Calculated properties

MEAM (force field) predicts that Co2Ni in I41/amd (remark: without LO-TO splitting) has a highest optical phonon frequency at Γ of 307 cm-1.
DFT (PBEsol) predicts that Na2LiCoH6 in P-3m1 (remark: without LO-TO splitting) has a highest optical phonon frequency at Γ of 1817 cm-1.
DFT (PBEsol) gives Sc3SiSe2 in C2/c (remark: without LO-TO splitting) a highest optical phonon frequency at Γ of 352 cm-1.
PET-OMat-S (machine-learned potential) predicts that CdZn3Se3Te in P3m1 (remark: without LO-TO splitting) has a highest optical phonon frequency at Γ of 211 cm-1.
PET-MAD-S 1.6 (machine-learned potential) gives CdZn3S2Te2 in P3m1 (remark: without LO-TO splitting) a highest optical phonon frequency at Γ of 312 cm-1.
PET-MAD-S 1.6 (machine-learned potential) predicts that MgPd3P in P21/m (remark: without LO-TO splitting) has a highest optical phonon frequency at Γ of 409 cm-1.
r2SCAN meta-GGA predicts that In2AlTe4 in I-42m (remark: doubtful: it relaxed to a cell whose proportions differ from the given one's by over 8%; without LO-TO splitting) has a highest optical phonon frequency at Γ of 319 cm-1.
PET-MAD-S 1.6 (machine-learned potential) predicts that TaZn3 in P63/mmc (remark: without LO-TO splitting) has a highest optical phonon frequency at Γ of 230 cm-1.
SevenNet-l3i5 (machine-learned potential) predicts that BaCaHgBi2 in Cmc21 (remark: without LO-TO splitting) has a highest optical phonon frequency at Γ of 152 cm-1.
SevenNet-0 (machine-learned potential) predicts that Mg4Rh3Cu in I4/mmm (remark: without LO-TO splitting) has a highest optical phonon frequency at Γ of 307 cm-1.
PET-OMAD-S (machine-learned potential) gives Zr3CAs in Cmcm (remark: without LO-TO splitting) a highest optical phonon frequency at Γ of 587 cm-1.
PET-OMat-S (machine-learned potential) predicts that Mg3Zn2 in Immm (remark: without LO-TO splitting) has a highest optical phonon frequency at Γ of 275 cm-1.
DFT (PBEsol) predicts that Zr2Ni2GaSb in I-42d (remark: without LO-TO splitting) has a highest optical phonon frequency at Γ of 258 cm-1.
DFT (PBEsol) predicts that aluminum arsenate in Cmmm (remark: without LO-TO splitting) has a highest optical phonon frequency at Γ of 822 cm-1.
MACE-MPA-0 (machine-learned potential) predicts that TaNbMo2 in Cmm2 (remark: without LO-TO splitting) has a highest optical phonon frequency at Γ of 230 cm-1.
MACE-MPA-0 (machine-learned potential) gives HfZr2TiN2 in Amm2 (remark: without LO-TO splitting) a highest optical phonon frequency at Γ of 501 cm-1.
DFT (PBEsol) predicts that Mg4Ir2GeSi in P-6m2 (remark: without LO-TO splitting) has a highest optical phonon frequency at Γ of 344 cm-1.
DFT (PBEsol) gives Mg4ZnSe5 in I-4m2 (remark: without LO-TO splitting) a highest optical phonon frequency at Γ of 335 cm-1.
MACE-MPA-0+D3(BJ) (machine-learned potential) gives Sb2SSeTe in C2/m (remark: without LO-TO splitting) a highest optical phonon frequency at Γ of 230 cm-1.
DFT (PBEsol) gives Ba2NiF6 in P-3m1 (remark: without LO-TO splitting) a highest optical phonon frequency at Γ of 452 cm-1.
DFT (PBEsol) predicts that BaLaAu4 in I-4m2 (remark: without LO-TO splitting) has a highest optical phonon frequency at Γ of 153 cm-1.
DFT (PBEsol) predicts that Zr4TiC5 in I4/mmm (remark: without LO-TO splitting) has a highest optical phonon frequency at Γ of 698 cm-1.
PET-OMat-S (machine-learned potential) predicts that Ca2MgIn6 in P-3m1 (remark: without LO-TO splitting) has a highest optical phonon frequency at Γ of 259 cm-1.
DFT (PBEsol) gives In3Se2S2 in C2/m (remark: without LO-TO splitting) a highest optical phonon frequency at Γ of 224 cm-1.